DFT results

- CuBiTe$_{2}$ (space group R$\bar{3}$m, No. 166): PBEsol volume 25.7 Å³ per atom
- LaBiAl2O6 (space group I-42m), +2.4% biaxial strain in the (001) plane: r2SCAN volume 11.1 Å³ per atom
- ZrScInC (space group P$\bar{6}$m2, No. 187): r2SCAN volume 18.5 Å³ per atom
- Ga$_{2}$TeSe (space group P$\bar{3}$m1, No. 164): r2SCAN+rVV10 volume 27.5 Å³ per atom
- Nb2CN (space group Pmm2): r2SCAN volume 11.2 Å³ per atom
- In$_{2}$BPSb$_{2}$ (space group P3m1, No. 156): PBEsol+D3(BJ) volume 24.9 Å³ per atom
- Ga$_{3}$AlSb$_{4}$ (space group Cm, No. 8), Cm atomic arrangement with 46% mixed pairs: PBEsol volume 28.7 Å³ per atom
- MnNbO4 (space group Cmmm): PBEsol (remark: not the ground state) volume 11.1 Å³ per atom